Calculated properties

hexagonal LiSbZn, (10-10) surface, 15.5-Å-thick slab | SCAN | electron affinity χ 3.95 eV
orthorhombic GeSi5 (space group Imm2, orthorhombic), (100) surface, 7.7 Å layer with hydrogen surface passivation | GGA-PBEsol | electron affinity χ 3.59 eV